First-principles data

Calculations on disilazane adsorbed on α-cristobalite SiO2(101) with 4.9 single silanols per nm² (coverage 0.61 per nm², intact) with r2SCAN+rVV10 yield a shortest H-bond distance r(H···N), surface O-H donor of 1.77 Å and a largest Si-N bond length change upon adsorption of 0.026 Å.
Calculations on HF adsorbed on Si(100)-(2×1), with one NH2 and one H on each dimer, and every NH2 on the same side of the row (coverage 0.85 per nm², intact) with r2SCAN+rVV10 yield a shortest hydrogen bond donated by the adsorbate's F-H group, H···N distance of 1.54 Å and a largest F-H bond length change upon adsorption of 0.076 Å.
Calculations on benzaldehyde adsorbed on hydroxylated anatase TiO2(001), with 4.7 terminal OH per nm² (coverage 0.78 per nm², intact) with r2SCAN+rVV10 (remark: the real surface's reconstruction is left out) yield a d_min(H···O) for O-H···O hydrogen bonds donated by the surface of 1.67 Å, a largest C-C bond length change, adsorbed minus free molecule of -0.018 Å and a largest C-O bond length change upon adsorption of 0.016 Å.
Calculations on tricarbonyl(1,3-cyclohexadiene)ruthenium adsorbed on 4H-SiC(0001), with one OH on each top Si atom (coverage 1.02 per nm², intact) with r2SCAN+rVV10 (remark: an idealized termination) yield a d_min(H···O) for O-H···O hydrogen bonds donated by the surface of 2.30 Å.